Computed values

Crystal & System & Theory & Shortest H–Cu distance between the molecule and the surface (H in the molecule, Cu in the surface) [angstrom] & Bader charge of the adsorbate [e] \\
\hline
Cu$_2$O(100) with 5.6×10¹⁴ cm⁻² bridging OH (copper native oxide model) & bis(cyclopentadienyl)ruthenium adsorbed, surface cell area 1.43 nm² & r2SCAN+rVV10 & 2.48 & 0.00 \\